Simulation summary

Within r2SCAN, MgIrNbO₆ [P4₂nm, No. 102] is found to have an average QTAIM atomic volume of Mg of 4.7 Å^3, an average QTAIM atomic volume of Ir of 11.2 Å^3, an average QTAIM atomic volume of Nb of 9.0 Å^3 and an average QTAIM atomic volume of O of 12.5 Å^3.
Ca3Pt7Ga2 [R-3m] was studied in r2SCAN, where its average QTAIM atomic volume of Ca equals 13.3 Å^3, its average QTAIM atomic volume of Pt equals 22.2 Å^3 and its average QTAIM atomic volume of Ga equals 12.2 Å^3.